DFT results

Q: What does PET-OMat-S (machine-learned potential) give for the point defect P_Ga⁰ in GaBP₂ (P3m1, #156) (36-atom supercell, referenced to the pure elements)?
A: The formation energy E_f is 1.17 eV.

Task: estimate the PBE result for the point defect V_Si⁰ (site 3 of 4) in SnGe₇Si₄ (P3m1, #156) (48-atom supercell, referenced to the pure elements).
Answer: formation energy E_f 1.79 eV

Q: What does PBE give for the point defect In_As⁰ (site 5 of 6) in indium aluminum arsenide In₅AlAs₆ (P1, #1) (24-atom supercell, referenced to the pure elements) (remark: doubtful)?
A: The formation energy E_f is 1.95 eV.

Q: What does PBEsol give for the point defect Si_Fe⁰ (next to 6 Fe, 1 Ge and 6 Si) in Fe₄Si₃Ge (R3, #146) (32-atom supercell, referenced to the pure elements) (remark: doubtful)?
A: The formation energy E_f is 1.40 eV.

Q: What does LDA give for the point defect V_Cl⁰ in Cu₂ScN₂Cl (P-6m2, #187) (24-atom supercell, referenced to the pure elements) (remark: doubtful: it includes the strain energy of another functional's geometry)?
A: The formation energy E_f is 1.53 eV.

Q: What does rev-vdW-DF2 give for a neutral Ag vacancy in Ag (Fm-3m) (27-atom cell, from the pure elements) (remark: doubtful: it includes the strain energy of another functional's geometry)?
A: The formation energy E_f is 1.04 eV.
In the lab, Ag (Fm-3m) shows a vacancy formation energy of 1.09 eV (single vacancy, bulk and X-ray expansion).

Task: estimate the PBE result for the point defect Cr_Zr⁰ in hafnium zirconium chromium nitride HfZrCrN₃ (P3m1, #156) (24-atom supercell, referenced to the pure elements).
Answer: formation energy E_f 2.82 eV

Task: estimate the PBE+D4 result for the point defect V_Ca⁰ in calcium nitride CaN₂ (I4/mmm, #139) (24-atom host supercell, N-rich regime) (remark: doubtful: it includes the strain energy of another functional's geometry).
Answer: formation energy E_f 0.94 eV

Task: estimate the PBEsol result for a neutral S vacancy (site 5 of 6) in BeCd3Zn2S6 (P3m1) (36-atom cell, from the pure elements).
Answer: formation energy E_f 2.07 eV

Task: estimate the vdW-DF result for the point defect Sb_Bi⁰ in Ge₂BiSbS₅ (R3m, #160) (36-atom supercell, referenced to the pure elements) (remark: doubtful: it includes the strain energy of another functional's geometry).
Answer: formation energy E_f 0.11 eV

Q: What does PBEsol give for a neutral Se-on-S antisite in GeSSe (C2) (36-atom cell, from the pure elements)?
A: The formation energy E_f is 0.19 eV.

Q: What does r²SCAN give for a neutral Mo vacancy in vacancy-ordered double perovskite Cs2MoCl6 (Fm-3m) (36-atom cell, from the pure elements) (remark: doubtful: it includes the strain energy of another functional's geometry)?
A: The formation energy E_f is 8.32 eV.

Q: What does PBEsol give for a neutral Si interstitial in β-tin Si (I41/amd) (32-atom cell, from the pure elements)?
A: The formation energy E_f is 1.71 eV.

Q: What does PBE give for the point defect Hᵢ⁰ in wurtzite GaP (P6₃mc, #186) (36-atom host supercell, Ga-rich regime) (remark: doubtful)?
A: The formation energy E_f is 1.86 eV.

Q: What does rev-vdW-DF2 give for the point defect V_Sb⁰ (site 2 of 2) in GeSb₂Se₂Te₂ (R3m, #160) (28-atom supercell, referenced to the pure elements)?
A: The formation energy E_f is 1.30 eV.

Q: What does r²SCAN give for the point defect V_Ge⁰ (next to 4 Ge) in SiGe₇ (P-43m, #215) (64-atom host supercell, Ge-rich regime) (remark: doubtful: it includes the strain energy of another functional's geometry)?
A: The formation energy E_f is 3.05 eV.

Q: What does PET-OMat-S (machine-learned potential) give for the point defect V_Mg⁰ (site 3 of 3) in Mg-Al compound Mg₇Al (P-6m2, #187) (48-atom host supercell, Al-rich regime)?
A: The formation energy E_f is 0.68 eV.

Task: estimate the PBE result for a neutral O vacancy (site 7 of 8) in ZrTi3O8 (Pm) (24-atom cell, from the pure elements) (remark: doubtful: it includes the strain energy of another functional's geometry).
Answer: formation energy E_f 5.70 eV

Task: estimate the PET-OMat-S (machine-learned potential) result for the point defect V_Fe⁰ in iron nickel antimonide FeNi₆Sb (P4/mmm, #123) (32-atom supercell, referenced to the pure elements).
Answer: formation energy E_f 1.75 eV

Q: What does r²SCAN give for the point defect V_Na⁰ (site 3 of 4) in sodium gold copper oxide Na₆AuCuO₄ (Cmmm, #65) (48-atom supercell, referenced to the pure elements) (remark: doubtful: it includes the strain energy of another functional's geometry)?
A: The formation energy E_f is 2.73 eV.

Q: What does MACE-MPA-0+D3(BJ) (machine-learned potential) give for the point defect V_S⁰ in Ti₂SO (Imm2, #44) (32-atom supercell, referenced to the pure elements)?
A: The formation energy E_f is 1.96 eV.

Q: What does LDA give for the point defect Hᵢ⁰ in Mg₂SiO₄ (Fd-3m, #227) (28-atom supercell, referenced to the pure elements) (remark: doubtful: it includes the strain energy of another functional's geometry)?
A: The formation energy E_f is 3.75 eV.

Task: estimate the PET-OMAD-S (machine-learned potential) result for a neutral Cu vacancy in CuO (P42/mmc) (32-atom cell, Cu-rich).
Answer: formation energy E_f 1.40 eV

Q: What does LDA give for the point defect V_Te⁰ in SnGe₃Se₃Te (Pm, #6) (32-atom supercell, referenced to the pure elements)?
A: The formation energy E_f is 1.91 eV.

Q: What does WC give for the point defect V_Mg⁰ (6-fold site) in Mg₃H₂Cl₄ (I4/mmm, #139) (36-atom supercell, referenced to the pure elements) (remark: doubtful: it includes the strain energy of another functional's geometry)?
A: The formation energy E_f is 5.39 eV.

Q: What does PET-OMat-S+D3(BJ) (machine-learned potential) give for the point defect V_In⁰ (next to 1 As and 3 P) in CuPt-ordered In₂PAs (28-atom supercell, referenced to the pure elements)?
A: The formation energy E_f is 3.77 eV.

Task: estimate the PBEsol result for the point defect V_Fe⁰ (site 6 of 6) in Fe-Co-Pt compound Fe₉CoPt₂ (P2/m, #10) (24-atom supercell, referenced to the pure elements).
Answer: formation energy E_f 1.88 eV

Task: estimate the PBEsol result for the point defect V_H⁰ in titanium hydride TiH (Fm-3m, #225) (54-atom host supercell, H-rich regime).
Answer: formation energy E_f 0.86 eV

Task: estimate the PBEsol result for the point defect V_O⁰ (site 3 of 3) in theta-Al₂O₃ (C2/m, #12) (30-atom host supercell, O-rich regime).
Answer: formation energy E_f 6.61 eV

Q: What does vdW-DF-cx give for the point defect Hᵢ⁰ in zinc-blende ZnS (F-43m, #216) (32-atom host supercell, Zn-rich regime) (remark: doubtful: it includes the strain energy of another functional's geometry)?
A: The formation energy E_f is 2.45 eV.

Task: estimate the PET-OMAD-S (machine-learned potential) result for the point defect Nb_Ru⁰ (14-fold site) in Nb-Ru-Al compound NbRu₃Al₂ (Cmmm, #65) (24-atom supercell, referenced to the pure elements).
Answer: formation energy E_f 1.74 eV

Task: estimate the r2SCAN+rVV10 result for the point defect V_In⁰ (site 4 of 4) in GaIn₄As₂Sb₃ (Cm, #8) (30-atom supercell, referenced to the pure elements) (remark: doubtful: it includes the strain energy of another functional's geometry).
Answer: formation energy E_f 2.44 eV